Relaxed structures from a DFT study of these cases:
- H2 adsorbed on a full inhibitor layer of 1-hexyne (bound by BuCCH → C6H9* + ½ H2; 5.6 per nm²) on bare TiN(100)
- the reaction C6H9* + H2 → BuCCH + H* at a full inhibitor layer of 1-hexyne (bound by BuCCH → C6H9* + ½ H2; 5.6 per nm²) on bare TiN(100)

They can include metastable forms and reference structures, such as a clean host or a free molecule. Learned potentials proposed many of the starting structures, and made any amorphous part.

A slab (C54H82N80Ti80), relaxed in r2SCAN+rVV10 with the first 80 atoms held:
296
Lattice="13.3585 0 0 0 13.3585 0 0 0 30" pbc="T T F"
N 0 0 6
N 6.679 0 6
Ti 4.676 0.668 6
Ti 11.355 0.668 6
N 2.672 1.336 6
N 9.351 1.336 6
Ti 0.668 2.004 6
Ti 7.347 2.004 6
N 5.343 2.672 6
N 12.023 2.672 6
Ti 3.34 3.34 6
Ti 10.019 3.34 6
N 1.336 4.008 6
N 8.015 4.008 6
Ti 6.011 4.676 6
Ti 12.691 4.676 6
N 4.008 5.343 6
N 10.687 5.343 6
Ti 2.004 6.011 6
Ti 8.683 6.011 6
N 0 6.679 6
N 6.679 6.679 6
Ti 4.676 7.347 6
Ti 11.355 7.347 6
N 2.672 8.015 6
N 9.351 8.015 6
Ti 0.668 8.683 6
Ti 7.347 8.683 6
N 5.343 9.351 6
N 12.023 9.351 6
Ti 3.34 10.019 6
Ti 10.019 10.019 6
N 1.336 10.687 6
N 8.015 10.687 6
Ti 6.011 11.355 6
Ti 12.691 11.355 6
N 4.008 12.023 6
N 10.687 12.023 6
Ti 2.004 12.691 6
Ti 8.683 12.691 6
Ti 0 0 8.112
Ti 6.679 0 8.112
N 4.676 0.668 8.112
N 11.355 0.668 8.112
Ti 2.672 1.336 8.112
Ti 9.351 1.336 8.112
N 0.668 2.004 8.112
N 7.347 2.004 8.112
Ti 5.343 2.672 8.112
Ti 12.023 2.672 8.112
N 3.34 3.34 8.112
N 10.019 3.34 8.112
Ti 1.336 4.008 8.112
Ti 8.015 4.008 8.112
N 6.011 4.676 8.112
N 12.691 4.676 8.112
Ti 4.008 5.343 8.112
Ti 10.687 5.343 8.112
N 2.004 6.011 8.112
N 8.683 6.011 8.112
Ti 0 6.679 8.112
Ti 6.679 6.679 8.112
N 4.676 7.347 8.112
N 11.355 7.347 8.112
Ti 2.672 8.015 8.112
Ti 9.351 8.015 8.112
N 0.668 8.683 8.112
N 7.347 8.683 8.112
Ti 5.343 9.351 8.112
Ti 12.023 9.351 8.112
N 3.34 10.019 8.112
N 10.019 10.019 8.112
Ti 1.336 10.687 8.112
Ti 8.015 10.687 8.112
N 6.011 11.355 8.112
N 12.691 11.355 8.112
Ti 4.008 12.023 8.112
Ti 10.687 12.023 8.112
N 2.004 12.691 8.112
N 8.683 12.691 8.112
N 6.681 0.003 10.246
Ti 4.68 0.679 10.229
Ti 11.359 0.675 10.237
N 2.671 1.332 10.249
Ti 0.673 2.004 10.233
Ti 7.343 2.006 10.233
N 12.022 2.666 10.248
Ti 3.33 3.335 10.234
Ti 10.014 3.338 10.229
N 1.335 4.016 10.249
N 8.01 4.008 10.247
Ti 12.677 4.64 10.225
Ti 6.003 4.686 10.239
N 10.686 5.351 10.247
Ti 2.041 6.025 10.244
Ti 8.677 6.003 10.228
Ti 4.661 7.355 10.243
Ti 11.328 7.388 10.219
N 9.345 8.018 10.246
Ti 0.657 8.714 10.221
Ti 7.357 8.685 10.229
N 5.353 9.35 10.247
N 12.019 9.354 10.23
Ti 3.354 10.002 10.232
Ti 10.037 10.021 10.229
Ti 12.669 11.335 10.234
Ti 6.013 11.363 10.226
N 4.009 12.026 10.247
Ti 2.002 12.689 10.235
Ti 8.688 12.695 10.234
N 9.349 1.338 10.252
N 5.341 2.68 10.254
N 4.008 5.346 10.261
N 6.674 6.685 10.255
N 13.356 6.675 10.25
N 2.664 8.022 10.277
N 1.338 10.691 10.269
N 8.021 10.691 10.252
N 10.687 12.026 10.251
N 13.357 13.351 10.257
Ti 10.675 5.347 12.245
Ti 13.355 6.68 12.228
N 0.622 8.653 12.223
Ti 4.016 12.031 12.248
Ti 0.006 0 12.26
N 4.681 0.679 12.311
N 11.351 0.665 12.308
Ti 9.347 1.346 12.259
N 0.679 2.005 12.313
N 7.334 1.997 12.311
Ti 5.336 2.687 12.263
N 3.319 3.32 12.305
N 10.029 3.345 12.304
Ti 1.335 4.005 12.251
N 6.031 4.684 12.313
N 8.668 5.997 12.304
Ti 6.677 6.687 12.266
N 4.655 7.341 12.322
N 11.356 7.335 12.294
N 7.378 8.691 12.287
N 3.414 10.045 12.257
N 10.012 10.016 12.333
Ti 8.014 10.7 12.252
N 6.013 11.349 12.31
N 1.994 12.659 12.316
N 8.682 12.702 12.315
N 12.685 4.69 12.357
N 1.987 6.025 12.394
Ti 2.656 8.066 12.383
Ti 1.342 10.663 12.444
N 12.706 11.353 12.361
Ti 6.676 0.019 12.513
Ti 2.669 1.339 12.504
Ti 12.017 2.692 12.5
Ti 8.007 4.023 12.511
Ti 3.989 5.372 12.509
Ti 9.346 8.024 12.504
Ti 12.017 9.345 12.454
Ti 5.363 9.363 12.492
Ti 10.683 12.046 12.516
H 12.232 9.107 14.148
C 1.852 9.669 14.267
C 2.681 0.952 14.537
C 12.088 2.473 14.54
C 8.136 3.716 14.543
C 4.172 4.935 14.526
C 9.431 7.677 14.527
C 5.632 8.94 14.501
C 10.628 12.029 14.564
C 6.66 13.115 14.553
C 2.23 8.743 14.995
C 5.975 8.2 15.422
C 2.754 0.213 15.516
C 8.366 3.016 15.527
C 4.399 4.199 15.484
C 9.718 7.004 15.513
C 12.304 1.903 15.606
C 6.713 12.453 15.587
H 3.302 7.106 15.783
C 10.632 11.743 15.756
H 6.986 6.521 16.124
C 2.548 7.839 16.091
H 5.215 2.431 16.218
H 9.209 1.283 16.3
H 10.579 5.279 16.285
H 3.388 11.759 16.317
H 1.65 7.262 16.351
C 6.324 7.307 16.51
H 7.428 10.741 16.502
H 13.094 0.257 16.58
C 4.65 3.297 16.592
C 10.052 6.173 16.648
C 2.868 12.669 16.646
C 8.622 2.143 16.654
C 12.584 1.195 16.835
H 5.415 6.789 16.84
C 6.813 11.613 16.763
H 3.691 2.891 16.94
H 12.202 9.789 16.908
H 7.667 1.724 16.996
H 5.823 11.204 17.006
H 1.867 12.335 16.954
H 9.125 5.791 17.092
H 4.005 9.064 17.089
C 10.712 11.33 17.14
H 12.866 11.376 17.236
H 11.638 0.901 17.308
H 11.859 7.154 17.31
C 3.038 8.608 17.328
H 1.032 2.235 17.367
H 6.381 4.278 17.418
H 7.969 8.379 17.39
H 9.906 10.613 17.351
H 4.6 0.224 17.536
H 10.341 3.13 17.494
H 2.346 9.431 17.535
C 12.056 10.692 17.51
C 10.893 6.856 17.733
C 6.989 8.001 17.705
H 8.384 12.721 17.72
C 0.075 1.982 17.837
C 9.347 2.812 17.827
C 5.403 3.93 17.768
H 10.534 12.188 17.803
C 3.598 13.272 17.85
H 10.396 7.78 18.049
H 6.394 8.874 17.992
C 7.409 12.31 17.991
H 12.937 2.932 18.063
H 8.81 3.723 18.112
H 4.858 4.816 18.11
H 3.078 0.825 18.166
H 3.813 6.868 18.327
H 6.782 13.166 18.265
H 6.122 2.077 18.584
H 11.54 4.994 18.575
H 7.685 6.171 18.599
C 3.158 7.716 18.556
H 9.976 0.97 18.74
H 4.233 11.403 18.701
H 2.178 7.282 18.785
H 0.33 8.89 18.829
H 0.839 0.27 18.89
C 5.569 2.959 18.929
C 11.094 5.931 18.926
C 7.137 7.071 18.902
H 8.126 10.489 18.869
C 9.463 1.894 19.035
C 12.124 10.376 18.997
C 3.685 12.299 19.016
C 0.305 1.2 19.123
H 4.583 2.591 19.235
H 6.144 6.722 19.209
H 0.911 10.507 19.211
C 7.549 11.367 19.177
H 10.112 5.661 19.332
H 11.317 9.68 19.257
H 2.676 11.953 19.272
H 8.46 1.586 19.351
C 0.108 9.791 19.404
H 12.695 0.896 19.539
H 6.559 10.992 19.461
H 4.673 8.888 19.576
H 11.932 11.292 19.57
H 12.963 6.746 19.66
H 2.05 2.315 19.767
H 8.834 8.076 19.81
C 3.685 8.462 19.775
H 11.205 2.84 19.916
H 7.269 3.944 19.852
C 11.958 6.526 20.026
H 3.02 9.286 20.045
H 5.343 13.27 20.023
C 6.277 3.576 20.127
C 7.835 7.724 20.086
H 9.232 12.343 20.133
C 1.079 2 20.16
C 10.196 2.535 20.204
C 4.339 12.905 20.25
H 0.533 2.905 20.438
H 11.533 7.461 20.402
H 7.271 8.587 20.448
C 8.22 12.014 20.381
H 5.711 4.424 20.521
H 0.139 9.529 20.464
H 3.759 0.395 20.621
H 9.672 3.428 20.554
H 3.775 7.806 20.643
H 7.664 12.891 20.723
H 6.402 2.853 20.936
H 12.053 5.84 20.871
H 7.948 7.025 20.918
H 10.282 1.847 21.048
H 1.257 1.423 21.069
H 4.423 12.177 21.059
H 8.292 11.317 21.219

A slab (C54H82N80Ti80), relaxed in r2SCAN+rVV10 with the first 80 atoms held:
296
Lattice="13.3585 0 0 0 13.3585 0 0 0 30" pbc="T T F"
N 0 0 6
N 6.679 0 6
Ti 4.676 0.668 6
Ti 11.355 0.668 6
N 2.672 1.336 6
N 9.351 1.336 6
Ti 0.668 2.004 6
Ti 7.347 2.004 6
N 5.343 2.672 6
N 12.023 2.672 6
Ti 3.34 3.34 6
Ti 10.019 3.34 6
N 1.336 4.008 6
N 8.015 4.008 6
Ti 6.011 4.676 6
Ti 12.691 4.676 6
N 4.008 5.343 6
N 10.687 5.343 6
Ti 2.004 6.011 6
Ti 8.683 6.011 6
N 0 6.679 6
N 6.679 6.679 6
Ti 4.676 7.347 6
Ti 11.355 7.347 6
N 2.672 8.015 6
N 9.351 8.015 6
Ti 0.668 8.683 6
Ti 7.347 8.683 6
N 5.343 9.351 6
N 12.023 9.351 6
Ti 3.34 10.019 6
Ti 10.019 10.019 6
N 1.336 10.687 6
N 8.015 10.687 6
Ti 6.011 11.355 6
Ti 12.691 11.355 6
N 4.008 12.023 6
N 10.687 12.023 6
Ti 2.004 12.691 6
Ti 8.683 12.691 6
Ti 0 0 8.112
Ti 6.679 0 8.112
N 4.676 0.668 8.112
N 11.355 0.668 8.112
Ti 2.672 1.336 8.112
Ti 9.351 1.336 8.112
N 0.668 2.004 8.112
N 7.347 2.004 8.112
Ti 5.343 2.672 8.112
Ti 12.023 2.672 8.112
N 3.34 3.34 8.112
N 10.019 3.34 8.112
Ti 1.336 4.008 8.112
Ti 8.015 4.008 8.112
N 6.011 4.676 8.112
N 12.691 4.676 8.112
Ti 4.008 5.343 8.112
Ti 10.687 5.343 8.112
N 2.004 6.011 8.112
N 8.683 6.011 8.112
Ti 0 6.679 8.112
Ti 6.679 6.679 8.112
N 4.676 7.347 8.112
N 11.355 7.347 8.112
Ti 2.672 8.015 8.112
Ti 9.351 8.015 8.112
N 0.668 8.683 8.112
N 7.347 8.683 8.112
Ti 5.343 9.351 8.112
Ti 12.023 9.351 8.112
N 3.34 10.019 8.112
N 10.019 10.019 8.112
Ti 1.336 10.687 8.112
Ti 8.015 10.687 8.112
N 6.011 11.355 8.112
N 12.691 11.355 8.112
Ti 4.008 12.023 8.112
Ti 10.687 12.023 8.112
N 2.004 12.691 8.112
N 8.683 12.691 8.112
N 6.679 0.002 10.248
Ti 4.676 0.672 10.233
Ti 11.354 0.67 10.234
N 2.67 1.336 10.249
Ti 0.667 2.006 10.234
Ti 7.345 2.005 10.233
Ti 3.337 3.339 10.233
Ti 10.02 3.344 10.235
N 8.014 4.01 10.248
Ti 6.01 4.68 10.234
Ti 12.69 4.675 10.234
N 4.006 5.344 10.249
Ti 2.005 6.013 10.234
Ti 8.681 6.012 10.233
N 0 6.678 10.228
Ti 4.67 7.347 10.232
Ti 11.353 7.347 10.23
N 9.351 8.015 10.245
Ti 0.665 8.682 10.227
Ti 7.35 8.685 10.23
N 5.344 9.351 10.247
Ti 3.342 10.021 10.23
Ti 10.018 10.019 10.231
Ti 6.011 11.358 10.231
Ti 12.689 11.357 10.234
N 10.687 12.023 10.247
Ti 2.002 12.692 10.233
Ti 8.684 12.694 10.233
N 13.357 0.002 10.252
N 9.35 1.34 10.252
N 5.343 2.676 10.251
N 12.022 2.674 10.252
N 1.335 4.009 10.251
N 10.686 5.345 10.252
N 6.677 6.683 10.252
N 2.67 8.018 10.251
N 12.021 9.352 10.251
N 1.335 10.688 10.25
N 8.015 10.691 10.25
N 4.007 12.026 10.25
Ti 13.357 0.004 12.259
N 4.679 0.676 12.314
N 11.346 0.656 12.307
Ti 9.351 1.341 12.257
N 0.675 2.008 12.317
N 7.34 1.998 12.315
Ti 5.34 2.68 12.256
N 3.33 3.326 12.313
N 10.026 3.346 12.317
Ti 1.34 4.006 12.256
N 6.017 4.684 12.316
Ti 10.685 5.353 12.259
N 2.006 6.016 12.333
N 8.675 6.01 12.317
Ti 6.673 6.69 12.259
N 4.661 7.337 12.305
N 11.364 7.349 12.317
Ti 2.665 8.029 12.262
N 0.656 8.675 12.282
N 7.364 8.688 12.298
Ti 12.022 9.347 12.256
N 3.363 10.023 12.304
N 10.012 10.01 12.309
Ti 8.014 10.693 12.255
N 6.004 11.345 12.312
N 12.701 11.354 12.336
Ti 4.008 12.027 12.255
N 1.994 12.673 12.309
N 8.684 12.698 12.319
N 12.69 4.679 12.357
Ti 0.005 6.679 12.445
Ti 6.676 0.017 12.512
Ti 2.67 1.344 12.515
Ti 12.02 2.688 12.515
Ti 8.01 4.028 12.508
Ti 4.002 5.363 12.515
Ti 9.341 8.027 12.512
Ti 5.339 9.366 12.501
Ti 1.331 10.694 12.502
Ti 10.685 12.029 12.504
H 0.112 6.785 14.17
C 2.661 1.039 14.549
C 8.049 3.837 14.548
C 5.512 9.027 14.521
C 1.513 10.249 14.513
C 10.653 11.835 14.549
C 12.031 2.404 14.552
C 4.03 5.103 14.554
C 9.455 7.851 14.558
C 6.643 13.155 14.553
C 1.773 9.475 15.433
C 5.841 8.303 15.459
C 2.679 0.372 15.581
C 12.072 1.766 15.601
C 8.151 3.24 15.616
C 4.079 4.451 15.594
C 9.815 7.416 15.649
C 6.647 12.553 15.624
C 10.611 11.454 15.715
H 11.466 5.261 15.867
H 12.332 6.774 15.957
H 6.861 6.626 16.145
H 2.61 7.681 16.083
H 4.569 2.65 16.486
C 11.688 6.104 16.533
C 6.21 7.417 16.542
C 2.072 8.543 16.503
H 3.161 11.931 16.487
H 12.51 13.325 16.52
H 8.715 1.496 16.571
H 7.227 10.838 16.618
H 0.274 4.165 16.654
C 12.132 0.959 16.801
C 8.293 2.475 16.834
C 4.155 3.623 16.78
C 6.701 11.775 16.844
C 2.727 12.9 16.767
H 1.064 5.718 16.883
C 10.375 6.838 16.855
H 5.307 6.905 16.895
H 1.13 8.144 16.902
H 12.083 9.45 16.998
H 3.138 3.415 17.139
C 10.593 11.012 17.092
H 5.685 11.474 17.135
H 1.703 12.673 17.096
H 11.111 0.787 17.17
H 3.848 9.508 17.241
H 9.768 10.299 17.231
H 7.299 2.263 17.25
H 9.658 6.144 17.31
C 0.418 4.981 17.367
H 7.872 8.507 17.36
H 12.741 11.033 17.352
H 0.65 1.703 17.549
H 10.16 3.332 17.481
H 5.994 4.455 17.534
H 4.535 0.37 17.587
H 10.564 7.624 17.6
C 2.895 9.147 17.646
C 11.9 10.366 17.572
C 6.912 8.111 17.713
H 10.37 11.866 17.748
H 8.383 12.808 17.693
C 12.438 5.602 17.756
C 3.519 0.149 17.93
C 12.993 1.538 17.927
C 9.165 3.143 17.902
C 4.995 4.218 17.916
H 6.317 8.972 18.037
H 2.367 10.021 18.041
C 7.393 12.476 18.017
H 3.073 1.11 18.208
H 12.607 2.522 18.211
H 8.742 4.123 18.152
H 0.948 4.584 18.237
H 4.549 5.167 18.235
H 6.84 0.026 18.283
H 11.823 4.87 18.295
H 3.741 7.314 18.375
H 7.652 6.269 18.528
H 12.6 6.432 18.455
H 5.545 2.332 18.786
C 3.146 8.146 18.766
H 9.71 1.323 18.901
C 7.129 7.165 18.884
H 8.043 10.65 18.932
H 4.04 11.639 18.851
H 0.061 13.001 18.851
C 13.026 0.624 19.144
C 5.099 3.28 19.11
H 2.192 7.709 19.083
H 13.357 8.53 19.071
C 11.838 10.071 19.065
C 3.564 12.583 19.139
C 9.268 2.292 19.159
H 6.156 6.818 19.248
C 7.522 11.565 19.23
H 10.99 9.404 19.266
H 2.538 12.323 19.433
H 12 0.446 19.491
H 8.259 2.071 19.526
H 4.092 3.03 19.463
H 0.605 10.133 19.478
C 13.117 9.452 19.605
H 11.623 11.002 19.604
H 6.522 11.251 19.555
H 8.892 8.136 19.688
H 4.8 9.215 19.682
H 11.103 3.154 19.931
H 6.921 4.131 19.924
H 1.523 1.397 19.952
C 7.909 7.796 20.027
C 3.844 8.767 19.968
H 5.32 0.103 20.06
H 9.276 12.5 20.096
C 0.5 1.198 20.282
C 10.082 2.952 20.263
C 5.913 3.866 20.255
C 4.298 13.185 20.329
H 7.382 8.665 20.43
H 3.231 9.557 20.409
C 8.261 12.215 20.39
H 0.08 2.143 20.634
H 9.638 3.907 20.558
H 5.446 4.776 20.641
H 3.798 0.729 20.687
H 4.045 8.027 20.745
H 13.036 9.214 20.667
H 7.752 13.121 20.729
H 8.064 7.09 20.846
H 0.551 0.516 21.133
H 6.006 3.161 21.083
H 10.139 2.321 21.152
H 8.341 11.537 21.242
H 4.353 12.481 21.162

A slab (C60H90N80Ti80), relaxed in r2SCAN+rVV10 with the first 80 atoms held:
310
Lattice="13.3585 0 0 0 13.3585 0 0 0 30" pbc="T T F"
N 0 0 6
N 6.679 0 6
Ti 4.676 0.668 6
Ti 11.355 0.668 6
N 2.672 1.336 6
N 9.351 1.336 6
Ti 0.668 2.004 6
Ti 7.347 2.004 6
N 5.343 2.672 6
N 12.023 2.672 6
Ti 3.34 3.34 6
Ti 10.019 3.34 6
N 1.336 4.008 6
N 8.015 4.008 6
Ti 6.011 4.676 6
Ti 12.691 4.676 6
N 4.008 5.343 6
N 10.687 5.343 6
Ti 2.004 6.011 6
Ti 8.683 6.011 6
N 0 6.679 6
N 6.679 6.679 6
Ti 4.676 7.347 6
Ti 11.355 7.347 6
N 2.672 8.015 6
N 9.351 8.015 6
Ti 0.668 8.683 6
Ti 7.347 8.683 6
N 5.343 9.351 6
N 12.023 9.351 6
Ti 3.34 10.019 6
Ti 10.019 10.019 6
N 1.336 10.687 6
N 8.015 10.687 6
Ti 6.011 11.355 6
Ti 12.691 11.355 6
N 4.008 12.023 6
N 10.687 12.023 6
Ti 2.004 12.691 6
Ti 8.683 12.691 6
Ti 0 0 8.112
Ti 6.679 0 8.112
N 4.676 0.668 8.112
N 11.355 0.668 8.112
Ti 2.672 1.336 8.112
Ti 9.351 1.336 8.112
N 0.668 2.004 8.112
N 7.347 2.004 8.112
Ti 5.343 2.672 8.112
Ti 12.023 2.672 8.112
N 3.34 3.34 8.112
N 10.019 3.34 8.112
Ti 1.336 4.008 8.112
Ti 8.015 4.008 8.112
N 6.011 4.676 8.112
N 12.691 4.676 8.112
Ti 4.008 5.343 8.112
Ti 10.687 5.343 8.112
N 2.004 6.011 8.112
N 8.683 6.011 8.112
Ti 0 6.679 8.112
Ti 6.679 6.679 8.112
N 4.676 7.347 8.112
N 11.355 7.347 8.112
Ti 2.672 8.015 8.112
Ti 9.351 8.015 8.112
N 0.668 8.683 8.112
N 7.347 8.683 8.112
Ti 5.343 9.351 8.112
Ti 12.023 9.351 8.112
N 3.34 10.019 8.112
N 10.019 10.019 8.112
Ti 1.336 10.687 8.112
Ti 8.015 10.687 8.112
N 6.011 11.355 8.112
N 12.691 11.355 8.112
Ti 4.008 12.023 8.112
Ti 10.687 12.023 8.112
N 2.004 12.691 8.112
N 8.683 12.691 8.112
N 6.678 0.001 10.249
Ti 4.676 0.671 10.233
Ti 11.352 0.668 10.234
N 2.67 1.336 10.249
Ti 0.667 2.007 10.234
Ti 7.344 2.004 10.233
N 12.021 2.671 10.249
Ti 3.335 3.34 10.233
Ti 10.019 3.341 10.233
N 8.014 4.008 10.248
Ti 6.012 4.679 10.232
Ti 12.688 4.674 10.232
N 4.007 5.344 10.248
N 10.685 5.346 10.25
Ti 2.005 6.014 10.231
Ti 8.68 6.011 10.231
N 0.001 6.678 10.248
Ti 4.672 7.348 10.231
Ti 11.358 7.348 10.23
N 9.353 8.015 10.247
Ti 0.666 8.684 10.231
Ti 7.35 8.687 10.229
N 5.345 9.352 10.249
Ti 3.341 10.022 10.231
Ti 10.019 10.022 10.231
Ti 6.011 11.358 10.232
Ti 12.691 11.357 10.235
N 10.687 12.023 10.249
Ti 2.001 12.691 10.235
Ti 8.683 12.694 10.234
N 13.357 0.003 10.252
N 9.349 1.339 10.251
N 5.341 2.676 10.251
N 1.334 4.011 10.251
N 6.678 6.683 10.25
N 2.67 8.019 10.25
N 12.022 9.354 10.25
N 1.336 10.687 10.253
N 8.015 10.691 10.25
N 4.007 12.026 10.25
Ti 13.355 0.006 12.258
N 4.681 0.676 12.314
N 11.344 0.657 12.308
Ti 9.348 1.341 12.258
N 0.673 2.01 12.319
N 7.336 1.996 12.313
Ti 5.34 2.68 12.256
N 3.327 3.331 12.311
N 10.027 3.346 12.315
Ti 1.332 4.015 12.258
N 6.022 4.683 12.311
N 12.677 4.663 12.31
Ti 10.684 5.351 12.256
N 2.019 6.017 12.307
N 8.671 6.004 12.309
Ti 6.677 6.689 12.256
N 4.663 7.339 12.307
N 11.375 7.349 12.304
Ti 2.669 8.025 12.258
N 0.655 8.67 12.307
N 7.37 8.688 12.3
Ti 12.024 9.351 12.255
N 3.363 10.023 12.305
N 10.012 10.011 12.313
Ti 8.014 10.694 12.256
N 6.003 11.346 12.314
N 12.702 11.357 12.336
Ti 4.007 12.029 12.256
N 1.993 12.678 12.312
N 8.685 12.698 12.32
Ti 6.673 0.017 12.516
Ti 2.665 1.353 12.51
Ti 12.014 2.686 12.515
Ti 8.009 4.026 12.507
Ti 4.002 5.362 12.506
Ti 13.357 6.691 12.508
Ti 9.346 8.034 12.499
Ti 5.34 9.366 12.501
Ti 1.333 10.7 12.512
Ti 10.684 12.03 12.509
C 8.081 3.773 14.548
C 4.098 5.085 14.545
C 0.145 6.366 14.539
C 9.519 7.749 14.53
C 5.54 9.031 14.526
C 1.542 10.335 14.532
C 2.712 1.084 14.55
C 12.045 2.395 14.558
C 10.668 11.823 14.557
C 6.678 13.139 14.562
C 4.32 4.398 15.539
C 0.416 5.662 15.51
C 9.859 7.042 15.476
C 5.906 8.318 15.459
C 1.883 9.609 15.464
C 2.873 0.402 15.559
C 12.188 1.722 15.576
C 8.26 3.113 15.568
C 6.767 12.516 15.617
C 10.649 11.395 15.707
H 6.996 6.676 16.118
H 2.859 7.888 16.101
H 1.358 3.965 16.237
H 10.916 5.391 16.159
H 5.202 2.696 16.325
H 9.099 1.428 16.435
H 3.748 12.082 16.396
H 12.919 13.323 16.383
C 6.318 7.436 16.532
C 2.269 8.71 16.533
C 0.712 4.77 16.613
C 10.235 6.157 16.556
H 7.574 10.864 16.561
C 12.414 0.875 16.733
C 8.47 2.279 16.733
C 4.579 3.532 16.671
C 3.082 12.899 16.704
C 6.908 11.702 16.808
H 13.14 4.277 16.92
H 9.341 5.615 16.887
H 5.439 6.886 16.885
H 1.363 8.24 16.938
H 7.51 1.842 17.034
H 3.634 3.076 16.992
H 12.47 9.724 16.985
H 5.941 11.239 17.048
H 2.133 12.412 16.965
H 11.449 0.544 17.136
H 10.005 9.989 17.099
C 10.648 10.88 17.061
H 7.941 8.586 17.35
H 3.993 9.776 17.256
H 0.82 1.911 17.352
H 11.834 7.311 17.424
H 6.231 4.603 17.538
H 2.349 5.837 17.508
H 12.702 11.38 17.499
H 10.105 3.355 17.629
C 12.036 10.517 17.604
H 4.636 0.68 17.655
C 7.003 8.143 17.706
C 3.064 9.366 17.666
H 10.188 11.616 17.735
C 13.264 1.54 17.823
C 1.38 5.436 17.82
C 10.892 6.856 17.751
H 8.411 12.895 17.777
C 3.671 0.244 17.931
C 9.112 3 17.923
C 5.259 4.218 17.86
H 6.373 8.971 18.047
C 7.454 12.434 18.038
H 0.775 6.292 18.14
H 10.242 7.672 18.082
H 2.492 10.209 18.064
H 3.022 1.079 18.218
H 12.728 2.414 18.209
H 8.52 3.89 18.165
H 4.663 5.086 18.165
H 6.782 13.256 18.306
H 4.019 7.586 18.401
H 11.748 5.055 18.543
H 7.901 6.367 18.513
H 0.752 13.073 18.573
H 6.022 2.409 18.723
H 2.142 3.608 18.66
C 3.372 8.383 18.788
H 4.496 11.828 18.81
H 9.808 1.22 18.898
C 11.131 5.888 18.901
C 7.274 7.195 18.865
H 8.233 10.637 18.912
C 0.263 0.608 18.976
C 5.43 3.275 19.042
C 1.562 4.478 18.991
H 2.446 7.888 19.097
H 0.517 9.066 19.099
H 11.36 9.186 19.148
C 11.969 10.09 19.064
C 3.843 12.655 19.109
C 9.215 2.107 19.15
H 10.173 5.444 19.193
H 6.328 6.741 19.183
C 7.633 11.498 19.225
H 11.667 13.057 19.243
H 4.451 2.877 19.331
H 0.584 4.088 19.296
H 2.876 12.198 19.349
H 8.218 1.737 19.412
H 6.656 11.092 19.514
H 1.01 1.103 19.608
H 0.598 10.743 19.631
H 11.45 10.859 19.645
H 4.952 9.535 19.734
C 13.344 9.837 19.662
C 12.434 0.201 19.836
H 8.88 8.342 19.775
H 3.223 5.525 19.916
H 12.739 6.984 19.864
H 7.067 4.343 19.982
C 4.019 9.033 20.002
H 5.376 0.433 20.144
H 10.84 3.162 20.131
C 11.784 6.52 20.121
C 7.935 7.871 20.058
C 6.09 3.931 20.246
C 2.244 5.126 20.189
H 9.283 12.536 20.178
H 11.974 1.074 20.301
C 4.406 13.333 20.35
C 9.831 2.805 20.354
H 3.357 9.785 20.44
C 8.287 12.161 20.429
H 7.292 8.652 20.472
H 5.481 4.753 20.63
H 1.649 5.956 20.577
H 11.148 7.295 20.554
H 12.733 12.873 20.631
H 3.739 0.766 20.701
H 9.237 3.671 20.655
H 13.282 9.508 20.702
H 4.249 8.297 20.775
H 7.698 13.01 20.784
H 11.974 5.775 20.898
H 8.147 7.154 20.855
H 2.389 4.411 21.002
H 6.237 3.217 21.06
H 9.894 2.133 21.213
H 4.539 12.621 21.167
H 8.395 11.459 21.258
